Calculated properties

Hf2InC MAX phase (P63/mmc), at 16 GPa / HSE06 / D(E) averaged from about 0.2 eV below to about 0.2 eV above EF: 0.196 states/eV per atom